Calculated properties

crystal & space group & case & theory & result & experiment \\
\hline
Lu$_{6}$(BO$_{3}$)$_{4}$(CO$_{3}$)$_{2}$(C$_{2}$O$_{4}$) & C2/c, monoclinic & - & r2SCAN meta-GGA & crystallographic density D$_{x}$ 5.31 g/cc; energy relative to competing phases 51 meV atom⁻¹; E$_{coh}$ 6.78 eV atom⁻¹ & - \\
MgTa$_{2}$O$_{6}$ & P4$_{2}$/mnm, tetragonal & - & r2SCAN meta-GGA & crystallographic density D$_{x}$ 7.81 g/cc; energy relative to competing phases 6 meV atom⁻¹; E$_{coh}$ 6.99 eV atom⁻¹ & - \\
LuZrCN & R3m & - & r2SCAN meta-GGA & crystallographic density D$_{x}$ 9.19 g/cc; E$_{coh}$ 7.04 eV atom⁻¹; electronic density of states at the Fermi level N(E$_{F}$) 0.08 per eV per atom & - \\
SrCu$_{3}$Si & P4/nmm, tetragonal & - & r2SCAN meta-GGA & crystallographic density D$_{x}$ 5.81 g/cc; energy relative to competing phases 54 meV atom⁻¹; E$_{coh}$ 3.83 eV atom⁻¹; electronic density of states at the Fermi level N(E$_{F}$) 0.49 per eV per atom & - \\
Na$_{2}$PtH$_{3}$ & Immm, orthorhombic & - & DFT (PBEsol) & crystallographic density D$_{x}$ 5.37 g/cc; electronic density of states at the Fermi level N(E$_{F}$) 0.10 per eV per atom & - \\
tetragonal CuCs$_2$HCl$_6$ & I4/mmm, no. 139 & - & r2SCAN+rVV10 & crystallographic density D$_{x}$ 3.45 g/cc; energy relative to competing phases -8 meV atom⁻¹; E$_{coh}$ 2.98 eV atom⁻¹ & - \\
NaBaBi & P6$_{3}$/mmc, hexagonal & - & r2SCAN+rVV10 & crystallographic density D$_{x}$ 5.51 g/cc; energy relative to competing phases 113 meV atom⁻¹; E$_{coh}$ 2.83 eV atom⁻¹; electronic density of states at the Fermi level N(E$_{F}$) 0.01 per eV per atom & - \\
Ga$_{2}$Se$_{3}$ & C2/m, monoclinic & - & r2SCAN+D4 & crystallographic density D$_{x}$ 4.80 g/cc & - \\
SrSnBi$_{2}$ & P4/mmm, tetragonal & - & r2SCAN meta-GGA & crystallographic density D$_{x}$ 8.31 g/cc; energy relative to competing phases 105 meV atom⁻¹; E$_{coh}$ 2.83 eV atom⁻¹; electronic density of states at the Fermi level N(E$_{F}$) 0.58 per eV per atom & - \\
TaSi2 & I4/mmm & - & DFT (PBE) & crystallographic density D$_{x}$ 8.89 g/cc; energy relative to competing phases 72 meV atom⁻¹; E$_{coh}$ 6.16 eV atom⁻¹; electronic density of states at the Fermi level N(E$_{F}$) 0.28 per eV per atom & TaSi2 (P6222): density 9.08 g/cm³ \\
LiTc2Rh3 & Amm2 & no spin & r2SCAN meta-GGA & crystallographic density D$_{x}$ 10.42 g/cc; E$_{coh}$ 5.12 eV atom⁻¹; electronic density of states at the Fermi level N(E$_{F}$) 0.84 per eV per atom & - \\
ScPtP & P6$_{3}$mc, hexagonal & - & r2SCAN+rVV10 & crystallographic density D$_{x}$ 8.95 g/cc; E$_{coh}$ 5.95 eV atom⁻¹; electronic density of states at the Fermi level N(E$_{F}$) 0.353 per eV per atom & - \\
Na3Hg6Sn4F23 & Cm & - & r2SCAN meta-GGA & crystallographic density D$_{x}$ 5.56 g/cc; energy relative to competing phases 39 meV atom⁻¹; E$_{coh}$ 3.41 eV atom⁻¹ & - \\
SmH3 & I4/mmm & - & r2SCAN meta-GGA & crystallographic density D$_{x}$ 6.76 g/cc; energy relative to competing phases 61 meV atom⁻¹ & SmH3 (hexagonal, P-3c1): density 6.06 g/cm³ \\
CsLi$_{3}$F$_{4}$ & P$\bar{6}$2c, hexagonal & - & r2SCAN meta-GGA & crystallographic density D$_{x}$ 3.11 g/cc; energy relative to competing phases 44 meV atom⁻¹; E$_{coh}$ 4.17 eV atom⁻¹ & - \\
PbLaLuS$_{4}$ & Pnma, orthorhombic & - & DFT (PBEsol) & crystallographic density D$_{x}$ 6.45 g/cc & - \\